[MACE-MPA-0 (machine-learned potential)] V2Re7 (space group P-3m1): volume = 14.6 Å³/atom
[PET-OMat-S (machine-learned potential)] Ba2HgAs2 (space group Cmc21): volume = 33.7 Å³/atom
[r²SCAN] Ca2ZrO4 (space group I4/mmm): volume = 14.4 Å³/atom
[EAM (force field)] WCo4Cu (space group F-43m): volume = 12.3 Å³/atom